DFT results

compound; space group; case; functional; remark; result
ZrSnPtSe6; Cm; -; GW (G₀W₀@HSE06); -; theoretical electronic band gap 1.6 eV
ErPtBi; F-43m; (001) in-plane biaxial strain of -1%; DFT (PBEsol); doubtful; "average DOS within approximately ±0.2 eV of the Fermi level 2.746 states/eV per atom; E(ε) − E(0) 2.180 meV per atom"
TiNb2WN4; Pmm2; -; rVV10; -; theoretical electronic band gap 0.0 eV
anti-NiAs-type rhodium monoboride; -; -; HISS; -; theoretical electronic band gap 0.0 eV